Formula & Space group & Case & Theory & Remark & Result \\
\hline
Al4P2AsSb & I-4 & neutral Al-on-As antisite, 40-atom cell & PBEsol0 & - & computed energy gap between occupied and unoccupied states 1.216 eV \\
HgVO3 & P-1 & - & DFT-LDA & doubtful & electron effective mass 1.46 m_0 \\
MnBaP & P4/nmm, #129 & (100) facet, film 9.4 angstroms in thickness & r2SCAN meta-GGA & - & computed bandgap energy 0.00 eV \\
In$_{3}$Ca$_{7}$O$_{2}$ & Cmmm, #65 & neutral point defect V$_\text{In}$ (next to 10 Ca and 2 In), 24-atom supercell, referenced to the pure elements & r2SCAN meta-GGA & - & formation energy 2.52 eV \\
ordered Cs$_{0.5}$Rb$_{0.5}$Na$_{2}$Ag$_{3}$P$_{2}$ & P2/m, #10 & - & r²SCANh & - & computed bandgap energy 1.18 eV \\
HfSnO4 & Pmmm & neutral Hf vacancy (site 2 of 2), 24-atom cell & DD-RSH-CAM & - & computed energy gap between occupied and unoccupied states 2.530 eV; total magnetization of the cell 4 μB; largest local magnetic moment (spin contribution) 0.881 μB \\
ScPo & P63/mmc & - & r2SCAN meta-GGA & - & E$_{f}$ -0.82 eV/atom \\
In$_{2}$La$_{5}$As & I4/mcm, #140 & point defect Ge$_\text{As}$, 1 out of 4 & HSE06 hybrid DFT & - & mean density of states in a window of roughly ±0.4 eV centred on E$_{F}$ 0.723 states/eV per atom \\